Simulation summary

1. Si$_{32}$P$_4$O$_{74}$ supercell representing PSG with Si/P = 8, reaction P=O + HCl → P(Cl)-OH of one molecule with one P=O bond, at one 1.45 Å bond picked as typical, with the attacked P bonded to O at 1.45, O at 1.55, O at 1.55 and O at 1.59 Å, and the double bond's O to 1 P, with the molecule beside it, before it reacts: r2SCAN+rVV10 (remark: the glass is a bond-switching model) P–O distance for the attacked P and the double-bonded O 1.45 Å, P(attacked)–Cl(molecule) distance 3.72 Å, distance between the attacking molecule's chlorine and the transferring hydrogen 1.35 Å, d(O–H) between the double bond's O and the transferred H 4.65 Å